Computed values

Q: What does r2SCAN+SOC give for holes in rhombohedral CaBiO₃ in R3?
A: The thermoelectric power at 300 K and a carrier density of 1e+18 cm⁻³ is 694 μV K⁻¹, the thermoelectric power at 300 K and a carrier density of 1e+19 cm⁻³ is 495 μV K⁻¹, the thermoelectric power at 300 K and a carrier density of 1e+20 cm⁻³ is 298 μV K⁻¹ and the thermoelectric power at 300 K and a carrier density of 1e+21 cm⁻³ is 112 μV K⁻¹.

Q: What does r2SCAN+SOC give for holes in monoclinic YGeF₇ in P2₁ (remark: The holes are so heavy that they may hop rather than move in bands, which the calculation assumes)?
A: The thermoelectric power at 300 K and a carrier density of 1e+18 cm⁻³ is 781 μV K⁻¹, the thermoelectric power at 300 K and a carrier density of 1e+19 cm⁻³ is 583 μV K⁻¹, the thermoelectric power at 300 K and a carrier density of 1e+20 cm⁻³ is 384 μV K⁻¹ and the thermoelectric power at 300 K and a carrier density of 1e+21 cm⁻³ is 182 μV K⁻¹.

Q: What does DFT-r2SCAN give for rhombohedral MgSc₂HfS₆ in R3?
A: The frequency of the strongest IR mode is 266 cm^-1, the absolute infrared intensity of the most intense band is 2312 km/mol, the total intensity of the IR-active modes is 8284 km/mol and the highest polar longitudinal optical phonon frequency is 396 cm^-1.

Q: What does DFT-r2SCAN give for G-lanthanum disilicate in P2₁/c?
A: The one-dimensional rms displacement of La atoms at 0 K is 0.034 Å, the one-dimensional rms displacement of Si atoms at 0 K is 0.042 Å and the one-dimensional rms displacement of O atoms at 0 K is 0.061 Å.

Q: What does DFT-r2SCAN give for rhombohedral ScRhF₆ in R3̄?
A: The one-dimensional rms displacement of Sc atoms at 0 K is 0.042 Å, the one-dimensional rms displacement of Rh atoms at 0 K is 0.033 Å and the one-dimensional rms displacement of F atoms at 0 K is 0.063 Å.

Task: estimate the DFT-r2SCAN result for trigonal Sr₃Cu₂Zn₂As₄ in P3̄m1 (temp. 300 K).
Answer: median mean free path (MFP) of heat-conducting phonons 33 nm, median phonon group velocity (heat-carrying modes) 2.3 km s⁻¹ and median τph (heat carriers) 14 ps

Q: What does DFT-r2SCAN give for hexagonal La₃MnFeS₇ in P6₃ (temp. 600 K)?
A: The cutoff frequency for 50% of the phonon heat transport in 100 nm grains is 38 cm^-1 and the cutoff frequency for 90% of the phonon heat transport in 100 nm grains is 105 cm^-1.

Task: estimate the DFT-r2SCAN result for In3S4 in Fd-3m.
Answer: electron–phonon coupling constant λ 1.47, partial λ of the lowest three phonon branches relative to λ_tot 27 %, Tc 12 K, superconducting critical temperature Tc (anisotropic calculation) 13 K, superconducting transition temperature from the McMillan formula 12 K and Allen-Dynes superconducting critical temperature 13 K

Q: What does DFT-r2SCAN give for monoclinic lanthanum beryllate (La₂Be₂O₅) in C2/c?
A: The one-dimensional rms displacement of La atoms at 298 K is 0.075 Å, the one-dimensional rms displacement of Be atoms at 298 K is 0.074 Å and the one-dimensional rms displacement of O atoms at 298 K is 0.089 Å.

Task: estimate the r2SCAN+rVV10 result for monoclinic Na₂Ag₃Cl₈ in C2/m.
Answer: mean on-site force constant Φii of Na 27 N/m, mean on-site force constant Φii of Ag 118 N/m and mean on-site force constant Φii of Cl 56 N/m

Q: What does DFT-r2SCAN give for ZnAl10O16 in R3m (remark: signs depend on the cell's orientation)?
A: The second harmonic generation (SHG) coefficient d33 is -0.19 pm/V, the second harmonic generation (SHG) coefficient d31 is 0.02 pm/V and the second harmonic generation (SHG) coefficient d22 is 0.02 pm/V.

Q: What does DFT-HSE06 give for orthorhombic MgSb in Pbca?
A: The high-frequency dielectric constant ε∞ is 12.3, the index of refraction (n) is 3.51, the linear birefringence is 0.375, the reflectance in the transparent region below the gap is 0.310 and the clamped-ion polarisability is 10.7 Å³ per formula unit.